{"compound": "uncovered Nb(110) surface", "system": "reaction N2H4 → NH2* + NH2* (dissociative adsorption), 1.23 nm² simulation cell", "method": "transition-state theory on RPBE//r²SCAN+rVV10", "remark": "r2SCAN+rVV10 missed its lab check on barriers", "log10 of the rate constant of crossing the barrier in s⁻¹ (from the adsorbed state, 100 °C)": 7.8, "log10 of the rate constant of crossing the barrier in s⁻¹ (from the adsorbed state, 200 °C)": 8.9, "log10 of the rate constant of crossing the barrier in s⁻¹ (from the adsorbed state, 300 °C)": 9.6, "log10 of the rate constant of crossing the barrier in s⁻¹ (from the adsorbed state, 400 °C)": 10.1}